Simulation summary

With r²SCAN+rVV10, we obtain for LaSc2NbS6 in Cmcm a magnetic moment of 0.0 μB/atom. Calculations on Cd6BeNiCr16S32 in Cm with DFT-r2SCAN yield a calculated energy gap of 0.6 eV. With G0W0@r²SCAN, we obtain for willemite (Zn$_2$SiO$_4$) a calculated minimum direct gap minus fundamental gap from G0W0, excluding exciton binding of 0.00 eV. With DFT-r2SCAN, we obtain for cubic In$_4$C$_4$PH$_{12}$ClF$_{12}$ in F-43m, #216 a shear modulus G of 21 GPa and a Young's modulus of elasticity of 57 GPa. Calculations on Sr3NiO3(O2) in Pmm2 with r²SCAN+U yield a formation energy from the elements of -2.3 eV per atom. With the RPA on formation and cohesion (on r²SCAN's orbitals), we obtain for trigonal TaVO$_3$F$_4$ in P3m1, #156 an E$_f$ (RPA) of -2.82 eV per atom. With DFT-r2SCAN, we obtain for monoclinic InGaO in P2$_1$/c, #14 a volume of 19 Å3/atom. Calculations on RbNaHfTeO6 in F-43m with r²SCAN+rVV10 yield a formation energy from the elements of -2.3 eV per atom.